Computed values

Crystal	Space group	Functional	Result
AlC2Ta2Zr	P6_3/mmc, hexagonal	r²SCAN	L* 75; CIELAB red-green coordinate a* 0.00; color parameter b* 2; colour coordinate C* (CIELAB) 2
FeIrSnTi	F-43m, cubic	r²SCAN	volume-normalised absorption cross-section of a small spherical particle in water over 400–700 nm 9.9 μm²/μm³; volume-normalised absorption cross-section of a small spherical particle in water over 700–1350 nm 4.3 μm²/μm³
distorted inverse spinel CuLiO4V	-	r2SCAN+U	average QTAIM atomic volume of Li 3.0 Å³; average QTAIM atomic volume of Cu 9.0 Å³; average QTAIM atomic volume of V 7.4 Å³; average QTAIM atomic volume of O 12.9 Å³
CrMo3Rh4	I4/mmm, tetragonal	r²SCAN	formation energy from the elements -0.14 eV atom⁻¹
BeZr	Cmcm, orthorhombic	r²SCAN	reflectance at 450 nm 43 %; reflectance at 550 nm 47 %; reflectance at 633 nm 51 %; reflectance at 650 nm 52 %
YIrGaAl4	P4/mmm	r²SCAN	reflectance at 450 nm 53 %; reflectance at 550 nm 50 %; reflectance at 633 nm 49 %; reflectance at 650 nm 50 %
Ge2Ir3Sn2	C2/m, monoclinic	r²SCAN	D(EF) 0.50 per eV per atom
CuTi2Zn	P4/mmm, tetragonal	r²SCAN	mean atomic volume 14.9 Å³/atom
CsLiMnCl4	P21/m	r2SCAN+U+rVV10 shifted to the HSE06 gap	static refractive index n(0) 1.67; optical permittivity ε_opt 2.78; real part of the complex refractive index at 589 nm 1.69; long-wavelength birefringence 0.036; birefringence at a wavelength of 589 nm 0.038; Abbe's number 44
Br5MgRb3	I4/mcm, tetragonal	r2SCAN+rVV10 shifted to the HSE06 gap	refractive index perpendicular to the c axis at 589 nm 1.70; index of refraction along c at a wavelength of 589 nm 1.71
Ca3Pd2Sb3	Cmcm, orthorhombic	r²SCAN	ε″ (interband, 0.5 eV) 11; ε″ (interband, 0.75 eV) 12; ε″ (interband, 1 eV) 14; ε″ (interband, 1.25 eV) 9.0; ε″ (interband, 1.5 eV) 11; ε″ (interband, 2 eV) 14
Ta4CoNi	P4/mcc	r²SCAN	Re εr at 633 nm wavelength -1.7; dielectric loss factor ε″ at 633 nm wavelength 25
LaPdSb	P63/mmc	r2SCAN+rVV10	position of the reflectivity dip 530 nm; reflectivity at the dip 40 %
C9H4Ag2N2O3	C2/c, monoclinic	r2SCAN+rVV10	formation energy from the elements 0.13 eV atom⁻¹
Ba2CuTeO6	I4/mmm	r²SCAN	hull distance 7 meV per atom; crystal binding energy relative to isolated atoms 4.73 eV atom⁻¹; theoretical density 6.85 g/cm3; formation energy per atom including spin-orbit coupling -1.991 eV atom⁻¹
IrMnTiZn	F-43m, cubic	r²SCAN	magnetization M 0.93 Bohr magnetons per atom